Simulation summary

MgAl2GeN4 [I-42m]
functional: TPSS
electron band mass: 0.33 m_0

Zn6Te5Se [Cm]
functional: PBEsol
electron band mass: 0.09 m_0

CuAl3As2Se2 [P-4m2]
functional: PBEsol
electron band mass: 0.12 m_0

K3BiF6 [R3]
functional: r2SCAN
electron band mass: 1.51 m_0

LiNbOsSi [F-43m]
functional: HSE06
electron band mass: 0.31 m_0

CrAlF6 [R-3]
functional: mBJ
electron band mass: 2.59 m_0

Rb2PdCd2Cl8 [C2/m]
functional: mBEEF
remark: doubtful
electron band mass: 4.09 m_0

ordered HgBr1.5I0.5 [Cm]
functional: r2SCAN+D3(BJ)
electron band mass: 0.41 m_0

KCuO [Cmcm]
functional: r2SCAN
electron band mass: 1.07 m_0

SrAl2TeSe3 [Aem2]
functional: mTASK
electron band mass: 0.42 m_0

Ba2AlAsO6 [Fm-3m]
functional: PBEsol
electron band mass: 0.17 m_0

SrCa2As2 [P-3m1]
functional: optB88-vdW
electron band mass: 0.68 m_0

Na2CuPS4 [I-42m]
functional: HSEsol
electron band mass: 0.59 m_0

KAuCl2 [P63/mmc]
functional: HISS+SOC
electron band mass: 0.67 m_0

KNaPbHgCl6 [R3]
functional: vdW-DF2
remark: doubtful
electron band mass: 0.99 m_0

Sr2CuAgF8 [Fmmm]
functional: r2SCAN
electron band mass: 2.10 m_0

ordered NaGaS1.5Se0.5 [C2]
functional: PBEsol
electron band mass: 0.25 m_0

Mg6SnS8 [Fm-3m]
functional: SCAN
electron band mass: 0.34 m_0

HgSc4Sb4S [R3m]
functional: PBEsol
electron band mass: 0.36 m_0

Rb2NaP [P63/mmc]
functional: rSCAN
electron band mass: 0.16 m_0

Zr4Pt4PbGeSn2 [Cm]
functional: MGGAC
remark: doubtful
electron band mass: 0.79 m_0

K2O (dipotassium monoxide) [P42/mnm]
functional: r2SCAN
electron band mass: 0.42 m_0

rock-salt caesium fluoride [Fm-3m], +2.25% biaxial strain in the (001) plane
functional: PBEsol
electron band mass: 0.41 m_0

BaScSiF [P4/nmm]
functional: r2SCAN
electron band mass: 2.42 m_0